Simulation summary

Formula	Symmetry	Functional	DOS at the Fermi level [per eV per atom]
Mg3Pt2	C2/m	DFT (r2SCAN)	0.29
Sc2CoPtC	P4/mmm, no. 123	DFT (r2SCAN)	0.43
Ni3AuN	Pm-3m, no. 221	DFT (r2SCAN)	0.77
Ca2AgSn3	Cm	DFT (r2SCAN)	0.39
HfIrAl2	Cmcm	DFT (r2SCAN)	0.40
Zr5Mn4Ir	P4/mmm	DFT (r2SCAN)	0.83
La2Pd9Al	Cmmm, no. 65	DFT (r2SCAN)	0.41
Y2RhSnSi	C2/m, no. 12	DFT (r2SCAN)	0.52
CuIn2Se3S	P1, no. 1	r²SCAN+rVV10	0.73
Y2Ni4PdAs3	P-4m2, no. 115	DFT (r2SCAN)	0.54
HfSnSe4	C2/m, no. 12	r²SCAN+rVV10	0.12
LaSc2In3	P4/mmm	DFT (r2SCAN)	0.61